DFT results

* KPF6 [Fm-3m]: hybrid DFT (HSE06) calculated electronic band gap 9.46 eV